[PBEsol] Y2FeGa6, thin film exposing the (111) face, with a thickness of about 15 Å, orientation given in the ordered crystal's own axes: net spin moment = 0.21 Bohr magnetons per atom
[r2SCAN] tetragonal CrCo4 [I4/m], (110) slab, 3.9 Å thick film: net spin moment = 2.02 Bohr magnetons per atom
[PBEsol] Mg2Co3Ga, thin film exposing the (10-10) face, with a thickness of about 8 Å, orientation given in the ordered crystal's own axes: net spin moment = 0.58 Bohr magnetons per atom
[r2SCAN] tetragonal Fe5PtPdNi3 [P4mm], (110) slab, 3.7 Å thick film: net spin moment = 1.88 Bohr magnetons per atom
[PBEsol+SOC] tetragonal EuRhSi3 [I4mm]: net spin moment = 1.32 Bohr magnetons per atom
[r2SCAN] rhombohedral Co6Pd [R-3m], (11-20) slab, 3.8 Å thick film: net spin moment = 1.76 Bohr magnetons per atom
[r2SCAN-L] tetragonal YZrCo2 [P4/mmm]: net spin moment = 0.32 Bohr magnetons per atom
[GAM] tetragonal CoPt2 [I4/mmm], (110) slab, 5.7 Å thick film: net spin moment = 1.00 Bohr magnetons per atom
[OFR2] monoclinic MnCoFe2Pt4Pd2Ni2 [Pm]: net spin moment = 1.21 Bohr magnetons per atom
[r2SCAN] rhombohedral Ru2Rh2Co3 [R3m], (11-20) slab, 3.9 Å thick film (remark: doubtful): net spin moment = 1.08 Bohr magnetons per atom
[HSE06] tetragonal MgMnP [P4/nmm], (100) slab, 5.6 Å thick film: net spin moment = 1.33 Bohr magnetons per atom
[PBEsol+SOC] tetragonal Tb2O2Te [I4/mmm]: net spin moment = 2.37 Bohr magnetons per atom
[BLYP] Fe2CoPdNi2, thin film exposing the (100) face, roughly 11 angstroms thick, using the ordered phase's crystallographic axes, outermost nickel atoms replaced by gold: net spin moment = 1.40 Bohr magnetons per atom
[HSE06] hexagonal Ti2CuAl3 [P6_3/mmc], (10-10) slab, 8.9 Å thick film: net spin moment = 0.42 Bohr magnetons per atom
[HSE06] TaMn4Al3 [P4/mmm]: net spin moment = 1.56 Bohr magnetons per atom
[PBEsol+U] cubic K2UBr6 [Fm-3m]: net spin moment = 0.22 Bohr magnetons per atom